Calculated properties

bilayer of GaSe-type Ga2SeTe (Se-Ga-Ga-Te from the bottom) on SnSe2 sliding from AbC AccA to AbC BaaB stacking, site order bottom to top, uppercase = anion, coherently strained layers | HSE06-D3(BJ) on r²SCAN+rVV10 geometries (remark: not checked against measurements) | change in the potential step ΔV = V(vacuum above) − V(vacuum below) -51.2 mV | 2D switchable OOP polarization (half the absolute change in dipole moment per area) 0.227 pC/m
antiparallel-stacked CaI2 bilayer (interlayer sliding, AbC AcB → AbC BaC), stacking sequence read from the bottom up, capital letters denote anions | HSE06-D3(BJ) on r²SCAN+rVV10 geometries (remark: not checked against measurements) | change in the potential step ΔV = V(vacuum above) − V(vacuum below) 17.7 mV | 2D switchable OOP polarization (half the absolute change in dipole moment per area) 0.078 pC/m
bilayer of BiTeI (Te-Bi-I from the bottom) on BiTeI (I-Bi-Te from the bottom) sliding from AcB CaB to AcB AbC stacking, stacking sequence read from the bottom up, capital letters denote anions | HSE06-D3(BJ) on r²SCAN+rVV10 geometries (remark: not checked against measurements) | change in the potential step ΔV = V(vacuum above) − V(vacuum below) 74.0 mV | 2D switchable OOP polarization (half the absolute change in dipole moment per area) 0.328 pC/m